Simulation summary

Ti-Sn compound Ti$_2$Sn$_3$ [Cmce, orthorhombic]; DFT-r2SCAN; B$_0$: 95 GPa
Rb2CdGeSe4 [Fddd]; DFT-HSE06; theoretical smallest direct band-gap energy E$_g$,dir: 3.07 eV; theoretical electronic band gap E$_g$ with SOC included: 2.95 eV
calcite-type scandium orthoborate; DFT-HSE06; theoretical band gap E$_g$: 6.3 eV
magnesium ruthenium oxide (MgRuO$_4$) [P2$_1$/c, monoclinic]; DFT-r2SCAN; heat of formation: -1.6 eV/atom
scandium nickel silicide (ScNi$_2$Si$_2$) [I4/mmm, tetragonal], (112) facet, no spin; DFT-r2SCAN; work function: 4.6 eV
chalcopyrite magnesium germanium diarsenide; r2SCAN+rVV10; G-modulus: 29 GPa; Young's modulus of elasticity: 75 GPa
titanium niobium oxide (Ti$_3$NbO) [Pm-3m, cubic]; DFT-r2SCAN; G-modulus: 70 GPa; Young's modulus of elasticity: 186 GPa
strontium magnesium tungstate (110) [C2/m, monoclinic]; DFT-r2SCAN; γ$_{surf}$: 1.4 J/m^2
Ba$_{24}$Cr$_7$TeO$_{48}$ [Cm, monoclinic]; DFT-r2SCAN; magnetic moment: 0.0 μB/atom
gallium bismuth phosphide (Ga$_2$BiP) [I-42d, tetragonal], (110) facet; r2SCAN+rVV10; γ$_{surf}$: 0.7 J/m^2
Nd-Ni-Ga compound NdNiGa [Pnma, orthorhombic]; DFT-r2SCAN; G-modulus: 32 GPa; Young's modulus of elasticity: 85 GPa
HfW2O8 [C2/c]; DFT-r2SCAN; self-trapped hole level depth: 1.97 eV; E$_{ST}$ (hole): 0.648 eV